DFT results

L12 NbRu3 (biaxial ε_∥ = -0.8%, (001) plane) was studied in DFT-r2SCAN, where its atomic volume equals 14 Å^3/atom.